First-principles data

SnHg₂Se₄ (space group I4̄), -1% isotropic strain within the (001) plane; DFT (LDA); lattice strain perpendicular to the (001) planes 1.208 %
CuAu-ordered AlGaN₂, +2% isotropic strain within the (001) plane; DFT-PBE; lattice strain perpendicular to the (001) planes -2.187 %
Pb₅STe₄ (space group I4/mmm), -1.5% isotropic strain within the (001) plane; DFT-PBE; lattice strain perpendicular to the (001) planes 0.241 %
Ti₂PbBaO₆ (space group P4/mmm), -0.75% isotropic strain within the (001) plane; DFT-PBEsol; lattice strain perpendicular to the (001) planes 0.581 %
T′-praseodymium cuprate (space group I4/mmm), +0.5% isotropic strain within the (001) plane; DFT-PBE; lattice strain perpendicular to the (001) planes -0.278 %
Ag₂MgGeTe₄ (space group I4̄), -2.4% isotropic strain within the (001) plane; DFT-PBEsol; lattice strain perpendicular to the (001) planes 3.290 %
TiZrSr₂O₆ (space group P4/mcc), +1% isotropic strain within the (001) plane; DFT-PBEsol; lattice strain perpendicular to the (001) planes -0.580 %
BaSrZr2O6 (space group P4/mmm), -4.5% biaxial strain in the (001) plane; DFT (LDA); lattice strain perpendicular to the (001) planes 2.415 %